SrWO4 [C2/c], Rh(W) defect, 1 out of 4; r²SCAN; a-axis length 7.662 Å; b 12.00 Å; unit-cell edge length c 5.418 Å; mean distance between the dopant and its 4 nearest neighbours 1.788 Å; volume change per atom 0.060 %
AuAgIn4 [P4/mmm]; HSE06; calculated VBM–CBM gap 0.0 eV
SrAl2H2(11-20) [P-3m1], 9.0 Å thick film; vdW-DF2 (remark: doubtful: it includes the strain energy of another functional's geometry); surface energy σ 1.0 J m-2
Hf2Ni2AlSb [Fdd2], Nb substituting for Hf, 1 in 8; PBEsol; energy of substitution 1.1 eV
ordered Mg0.25Cd0.5Hg0.25Te [I-42m], Al(Hg) defect, 1 out of 4; r²SCAN; a-axis length 6.565 Å; unit-cell edge length c 12.98 Å; mean distance between the dopant and its 4 nearest neighbours 2.671 Å; volume change per atom -0.048 %
ScZrP2 [R-3m], Ta(Zr) defect, 1 out of 7; PET-OMat-S (machine-learned potential); energy of substitution 1.7 eV
V3Ni4Si4 [Immm], Ga(Si) defect (8-fold site), 1 out of 12; PBEsol; a-axis length 3.599 Å; b 6.259 Å; unit-cell edge length c 11.81 Å; mean distance between the dopant and its 2 nearest neighbours 2.259 Å; volume change per atom 0.634 %
AlGa3Te2SSe [Cm]; PET-OMAD-S+D3(BJ) (machine-learned potential); Hill shear modulus 19.62 GPa; polycrystalline Young's modulus (Hill) 49.36 GPa; largest normal-mode wavenumber at the simulation cell's Brillouin-zone center 399.0 1/cm; E_mix (ref. AlGa3Te3Se and AlGa3S3Se, both P3m1) 20.55 meV atom⁻¹; Poisson's ratio (Hill) 0.258
Pb3SeTe2(001) [Immm], 6.7 Å thick film; WC (remark: doubtful: it includes the strain energy of another functional's geometry); surface energy σ 0.5 J m-2
MnPdCo5Ni [Amm2]; PBEsol; mean atomic volume 11 Å3/atom
SrAuAg2(11-20) [R3m], 9.3 Å thick film; HSE12s; calculated VBM–CBM gap 0.0 eV
SrRu2BGe2 [P4/mmm], Ba(Sr) defect, 1 out of 4; optB88-vdW (remark: doubtful: it includes the strain energy of another functional's geometry); energy of substitution 0.3 eV